DFT results

According to r²SCAN+rVV10, CdCs₄Te₃ (P2₁3) has a modulus of rigidity of 3 GPa and an E-modulus of 8 GPa. According to r²SCAN+rVV10, In₃Se₄ (P3̄m1) has a modulus of rigidity of 9 GPa and an E-modulus of 25 GPa. According to r²SCAN+rVV10, Na2AgBi (Cmcm) has a modulus of rigidity of 15 GPa and an E-modulus of 38 GPa. At the PBEsol level, Mg₃BN (P3̄m1) shows a modulus of rigidity of 53 GPa and an E-modulus of 126 GPa. At the r²SCAN level, ScHf2N3 (P63/mmc) shows a modulus of rigidity of 166 GPa and an E-modulus of 408 GPa. At the r²SCAN level, Al₃Y₆LiS₁₄ (P3) shows a modulus of rigidity of 39 GPa and an E-modulus of 97 GPa. According to r²SCAN, Ru₂Ba₃O₁₀ (P1̄) has a modulus of rigidity of 27 GPa and an E-modulus of 72 GPa. According to PBEsol, GaIn₈Ag₃ (C2) has a modulus of rigidity of 19 GPa and an E-modulus of 51 GPa. According to r²SCAN+rVV10, Li13Mg3Pd5Ge5Te3 (R3m) has a modulus of rigidity of 28 GPa and an E-modulus of 73 GPa. At the r²SCAN level, Al₃NiSr (I4mm) shows a modulus of rigidity of 41 GPa and an E-modulus of 104 GPa. According to r²SCAN+rVV10, AlTlSe₂ (I4/mcm) has a modulus of rigidity of 17 GPa and an E-modulus of 43 GPa. At the r²SCAN level, AuCuK₂S₄ (Amm2) shows a modulus of rigidity of 8 GPa and an E-modulus of 21 GPa. According to r²SCAN+rVV10, CdPrRbSe₃ (Cmcm) has a modulus of rigidity of 13 GPa and an E-modulus of 34 GPa. According to r²SCAN, Sc₇LiB₈O₄ (P3̄m1) has a modulus of rigidity of 137 GPa and an E-modulus of 324 GPa. At the r²SCAN level, InBaKTe₂ (R3m) shows a modulus of rigidity of 7 GPa and an E-modulus of 18 GPa. According to r²SCAN, NiCo₂Fe₃Si₂ (R3m) has a modulus of rigidity of 105 GPa and an E-modulus of 269 GPa. According to r²SCAN, NiTi (Fd3̄m) (NM calculation) has a modulus of rigidity of 57.1 GPa and an E-modulus of 154 GPa. Experiment gives NiTi (austenite, Pm-3m) a Young's modulus of 83 GPa (approximate). Experiment gives NiTi (phase not stated) a shear modulus of 27 GPa (parent (austenite) phase). According to r²SCAN, Sn₂GeRuS₄ (P1) has a modulus of rigidity of 41 GPa and an E-modulus of 103 GPa. According to r²SCAN, Ba6IrAu (R3) has a modulus of rigidity of 5 GPa and an E-modulus of 13 GPa. At the r²SCAN level, HgPdEr (P6̄2m) shows a modulus of rigidity of 23 GPa and an E-modulus of 65 GPa. According to r²SCAN, MnReTa₂ (Fm3̄m) has a modulus of rigidity of 136 GPa and an E-modulus of 349 GPa. At the r²SCAN+rVV10 level, SnCuPdMg₂Sb (R3m) shows a modulus of rigidity of 37 GPa and an E-modulus of 97 GPa. At the r²SCAN+rVV10 level, InCdHgCuS₄ (I4̄) shows a modulus of rigidity of 20 GPa and an E-modulus of 54 GPa. According to r²SCAN+rVV10, HgGeSe₃ (P222₁) has a modulus of rigidity of 14 GPa and an E-modulus of 36 GPa. At the r²SCAN level, AcB4 (P4/mbm) shows a modulus of rigidity of 151 GPa and an E-modulus of 346 GPa. At the r²SCAN+rVV10 level, In₂HgTe₄ (R3) shows a modulus of rigidity of 11 GPa and an E-modulus of 29 GPa. At the r²SCAN+rVV10 level, Ga₂BeGeP₄ (I4̄2m) shows a modulus of rigidity of 63 GPa and an E-modulus of 154 GPa. According to r²SCAN, CrMoN4 (P-6m2) has a modulus of rigidity of 214 GPa and an E-modulus of 507 GPa. At the r²SCAN+U level, NiSnSi2O7 (C2) shows a modulus of rigidity of 77 GPa and an E-modulus of 200 GPa. According to r²SCAN+U, VRhO₄ (P4₃) has a modulus of rigidity of 54 GPa and an E-modulus of 145 GPa. According to r²SCAN, TaInO₃ (Fd3̄m) has a modulus of rigidity of 84 GPa and an E-modulus of 210 GPa. According to r²SCAN+rVV10, ScGeSb (P4/nmm) has a modulus of rigidity of 59 GPa and an E-modulus of 144 GPa.